Calculations on an O atom (bonded to 2 In and 1 Zn; 2.64 Å from the defect) at an O vacancy holding two H (charge 0; as two H on metals; the missing O was bonded to 3 In and 1 Zn; nearest metals In at 1.7 Å, Zn at 2.3 Å, In at 2.4 Å, In at 2.7 Å and In at 3.6 Å) in amorphous In-Zn oxide (In:Zn = 1:3) with DFT-r2SCAN (remark: not checked against measurements; a learned potential made the glass; with the core hole its sign may differ) yield an O 1s BE shift (initial state only) vs. mean O BE of the defect-free film of -0.44 eV and an initial-state O 1s core-level binding energy shift relative to the same atom in the defect-free structure of 0.02 eV.
With LAK on r2SCAN geometries, we obtain for a Zn atom (bonded to 4 O; 2.62 Å from the defect) at interstitial H (charge -1; as a hydroxyl; nearest metals Ga at 2.4 Å, In at 2.5 Å, Ga at 2.5 Å, Zn at 2.6 Å and Zn at 2.6 Å) in non-crystalline In–Ga–Zn oxide with [In]:[Ga]:[Zn] = 5:1:6 (remark: such values missed their lab check; a learned potential made the glass; it may ionize in a larger cell; metals trap two of the electrons, and in HSE06 such forms are almost never as stable as charge +1; includes a lasting rearrangement of the glass) an electric quadrupole interaction constant C_Q(⁶⁷Zn) of -5.3 MHz.
Calculations on Pt(111) with adsorbed CH3C(C)(CH2)NH2 with rev-vdW-DF2 yield a minimum bond length from adsorbed-species carbon to surface platinum of 1.95 Å, a minimum bond length from adsorbed-species nitrogen to surface platinum of 2.21 Å, a max. C-C bond length (adsorbate) of 1.54 Å and an adsorbate C–N bond length of 1.52 Å.
Calculations on the P interstitial in tetragonal AlN2Ti (space group I41/amd) (most stable site, P replaces N and kicks it off its lattice site, P bonded to 3 Al, 3 Ti and 2 N, displaced N off-lattice, P from PH3 releasing H2) with DFT-r2SCAN (remark: not checked against measurements; the small cell strains the interstitial, raising its energy) yield an energy of solution ΔE_sol (ZPE not included) of 7.67 eV and a solution energy E_sol including zero-point energy of 7.51 eV.
Calculations on Cu(CH3) adsorbed on Al/Cu-terminated η2-CuAl (001) (b < c < a axis convention) with rev-vdW-DF2 (remark: this method missed its lab check) yield a formation energy relative to Cu(s), CH4(g) and H2(g) of 0.46 eV.
Calculations on gaseous SbCl2(OiPr) (name: dichloro(isopropoxo)antimony) with G0W0@ωB97X-D3(BJ)//ωB97X-D3(BJ) (remark: not checked against measurements) yield an E_B of occupied level 8 (numbered from the HOMO, degenerate levels grouped) of 12.9 eV, an E_B of occupied level 9 (numbered from the HOMO, degenerate levels grouped) of 13.7 eV, an E_B of occupied level 10 (numbered from the HOMO, degenerate levels grouped) of 13.8 eV, an E_B of occupied level 11 (numbered from the HOMO, degenerate levels grouped) of 13.8 eV, an E_B of occupied level 12 (numbered from the HOMO, degenerate levels grouped) of 15.1 eV and an E_B of occupied level 13 (numbered from the HOMO, degenerate levels grouped) of 15.5 eV.
Calculations on a Si dangling bond (backed by two Si and one Ge) with added OH near the interface of HfO2/SiO2 on Si0.5Ge0.5(001) strained to Si (0.6 Å into the Si0.5Ge0.5 from interface 1, the upper (001) face of Si0.5Ge0.5 against SiO2) with DFT-r2SCAN (remark: one site in one model; its depth differs with its charge; this method missed its lab check) yield an O–H bond length in charge state 0 of 0.962 Å, an ω_e of the O-H stretch, charge state 0 of 3805 cm⁻¹, an anharmonically corrected O-H stretching frequency, q = 0 of 3630 cm⁻¹, a harmonic vibrational frequency of the O-D stretch, charge 0 of 2770 cm⁻¹ and an anharmonic O-deuterium stretching vibrational frequency in the 0 charge state of 2677 cm⁻¹.
With LAK on r2SCAN geometries, we obtain for a Zn atom (bonded to 4 O; 3.74 Å from the defect) at interstitial H (charge -1; as H on metal; nearest metals Zn at 1.7 Å, Zn at 1.8 Å, Zn at 1.9 Å, Zn at 2.6 Å and Zn at 3.3 Å) in amorphous Ga-Zn oxide (Ga:Zn = 1:2) (remark: such values missed their lab check; a learned potential made the glass; usually not the lowest form at this charge; the sign means little, as η is near 1) an electric quadrupole interaction constant C_Q(⁶⁷Zn) of -17.7 MHz.
With DFT-r2SCAN, we obtain for cubic Nb (niobium metal) (space group Im-3m) (stretched along [111], otherwise unconstrained) a true stress at 10% elongation of 6.21 GPa, a true stress at 12.5% elongation of 9.32 GPa, a true stress at 15% elongation of 12.6 GPa, a true stress at 17.5% elongation of 15.5 GPa, a true stress at 20% elongation of 18.3 GPa and a true stress at 22.5% elongation of 20.9 GPa.
Calculations on interstitial Al in alpha-quartz SiO2 (space group P3221) with DD-RSH-CAM (remark: a lower state may be missing; a charge may not be stable; the host's gap may be too wide; this method missed its lab check) yield a trap depth E_c − E_t (2-/1-) of 0.28 eV and a trap depth E_c − E_t (3-/2-) of 0.21 eV.
With PBE0-D3(BJ)//ωB97X-D3(BJ), we obtain for gaseous Te(OH)(OtBu) (name: (tert-butoxo)(hydroxo)tellurium) (remark: not checked against measurements) a VIE of 7.99 eV, an adiabatic IP of 7.70 eV, an EA (adiabatic) of 1.11 eV and an E(neutral) − E(anion) at the anion's equilibrium geometry of 2.62 eV.
Calculations on a dangling bond of Si3≡Si• type near the Si(001)/Al2O3 interface (0.9 Å into the Si from interface 1, the upper (001) face of Si against Al2O3, total charge +1, reaction: Si-H → bare Si + H in a nearby bond) with HSE06 + transition-state theory with a kT/h prefactor (remark: one path at one site in one model; the products have a lower arrangement; this method missed its lab check) yield a log10(k_reverse [s⁻¹]) at 125 °C, incl. ZPE of 8.1 and a log10(k_reverse [s⁻¹]) at 400 °C, incl. ZPE of 10.3.